InSbSeTe2 in P21/m was studied in LDA, where its lowest zone-centre optic mode frequency (negative when imaginary) equals 46.36 cm⁻¹. GaBP2 in P3m1 (uniaxial strain ∥ [0001]: -1%) was studied in revPBE, where its energy difference ΔE with respect to the unstrained lattice equals 1.449 meV per atom and its uniaxial normal stress (compression negative) equals -2.766 GPa. Within PBEsol, Li4Mn3NiO8 in R-3m (remark: not the ground state) is found to have a largest single-site spin moment (m_max) of 2.174 μB. TiSi5N8 in I-4 was studied in MACE-MPA-0 (machine-learned potential), where its heat of formation equals -1.02 eV atom⁻¹.